Calculated properties

compound & symmetry & functional & result \\
\hline
Br$_3$Cl$_4$Cs$_3$Ge$_2$ & No. 44 & r²SCAN+rVV10 & electric field gradient V$_{zz}$ at Ge -3.64 ×10²¹ V/m²; Ge-site field-gradient asymmetry parameter 0.51; magnitude of e²qQ/h at the Ge site 17.3 MHz; highest zero-field quadrupole resonance frequency of the Ge nuclei 2.82 MHz \\
Ti2CuZn & P4/mmm & DFT-r2SCAN & electric field gradient V$_{zz}$ at Ti 0.36 ×10²¹ V/m²; Ti-site field-gradient asymmetry parameter 0.00; magnitude of e²qQ/h at the Ti site 2.16 MHz; highest zero-field quadrupole resonance frequency of the Ti nuclei 0.464 MHz; electric field gradient V$_{zz}$ at Cu 0.13 ×10²¹ V/m²; Cu-site field-gradient asymmetry parameter 0.00 \\
GeO$_2$SSr & No. 63 & DFT-r2SCAN & electric field gradient V$_{zz}$ at S 13.4 ×10²¹ V/m²; S-site field-gradient asymmetry parameter 0.12; magnitude of e²qQ/h at the S site 22.5 MHz; highest zero-field quadrupole resonance frequency of the S nuclei 11.3 MHz \\
BrCs$_2$I$_5$Tc & No. 107 & r²SCAN+rVV10 & electric field gradient V$_{zz}$ at Cs 0.71 ×10²¹ V/m²; Cs-site field-gradient asymmetry parameter 0.23; magnitude of e²qQ/h at the Cs site 0.059 MHz; highest zero-field quadrupole resonance frequency of the Cs nuclei 0.013 MHz; electric field gradient V$_{zz}$ at Tc -0.87 ×10²¹ V/m²; Tc-site field-gradient asymmetry parameter 0.10 \\
InSc$_4$Zr & No. 47 & DFT-r2SCAN & electric field gradient V$_{zz}$ at Zr 1.39 ×10²¹ V/m²; Zr-site field-gradient asymmetry parameter 0.42; magnitude of e²qQ/h at the Zr site 5.90 MHz; highest zero-field quadrupole resonance frequency of the Zr nuclei 1.71 MHz; electric field gradient V$_{zz}$ at In 17.1 ×10²¹ V/m²; In-site field-gradient asymmetry parameter 0.31 \\
AgCaTe$_3$Y & No. 63 & r²SCAN+rVV10 & electric field gradient V$_{zz}$ at Ag 2.74 ×10²¹ V/m²; Ag-site field-gradient asymmetry parameter 0.15; electric field gradient V$_{zz}$ at Ca -1.21 ×10²¹ V/m²; Ca-site field-gradient asymmetry parameter 0.26; magnitude of e²qQ/h at the Ca site 1.20 MHz; highest zero-field quadrupole resonance frequency of the Ca nuclei 0.254 MHz \\
Ba$_2$LuO$_6$U & No. 87 & r²SCAN+U & electric field gradient V$_{zz}$ at Ba -8.52 ×10²¹ V/m²; Ba-site field-gradient asymmetry parameter 0.00; magnitude of e²qQ/h at the Ba site 48.6 MHz; highest zero-field quadrupole resonance frequency of the Ba nuclei 24.3 MHz; electric field gradient V$_{zz}$ at Lu -0.15 ×10²¹ V/m²; Lu-site field-gradient asymmetry parameter 0.01 \\
orthorhombic Ba$_2$P$_4$Si & - & r²SCAN+rVV10 & electric field gradient V$_{zz}$ at Si 1.09 ×10²¹ V/m²; Si-site field-gradient asymmetry parameter 0.78 \\
ZnSO4 & Cmcm & DFT-r2SCAN & electric field gradient V$_{zz}$ at Zn -4.77 ×10²¹ V/m²; Zn-site field-gradient asymmetry parameter 0.17; magnitude of e²qQ/h at the Zn site 14.1 MHz; highest zero-field quadrupole resonance frequency of the Zn nuclei 4.20 MHz; electric field gradient V$_{zz}$ at S 0.74 ×10²¹ V/m²; S-site field-gradient asymmetry parameter 0.56 \\
BiPRh & No. 14 & DFT-r2SCAN & electric field gradient V$_{zz}$ at Rh -4.41 ×10²¹ V/m²; Rh-site field-gradient asymmetry parameter 0.89; electric field gradient V$_{zz}$ at Bi 19.2 ×10²¹ V/m²; Bi-site field-gradient asymmetry parameter 0.97; magnitude of e²qQ/h at the Bi site 196 MHz; highest zero-field quadrupole resonance frequency of the Bi nuclei 29.9 MHz \\
C9H15NO4 & P-1 & r²SCAN+rVV10 & electric field gradient V$_{zz}$ at N -2.46 ×10²¹ V/m²; N-site field-gradient asymmetry parameter 0.13; magnitude of e²qQ/h at the N site 1.21 MHz; highest zero-field quadrupole resonance frequency of the N nuclei 0.951 MHz \\
HgIn2ThI6 & R3 & r²SCAN+rVV10 & electric field gradient V$_{zz}$ at Th 3.86 ×10²¹ V/m²; Th-site field-gradient asymmetry parameter 0.00; magnitude of e²qQ/h at the Th site 290 MHz; highest zero-field quadrupole resonance frequency of the Th nuclei 87.1 MHz \\